First-principles data

formula  space group  theory  magnitude of C<sub>Q</sub>(Ga) [MHz]  position of the highest-frequency peak in the gallium NQR spectrum [MHz]  Sn-site V<sub>zz</sub> [×10²¹ V/m²]  asymmetry parameter of the electric field gradient at Sn
Ba2Pt6GaSn  C2/m  DFT-r2SCAN  45.1  22.6  -18.2  0.04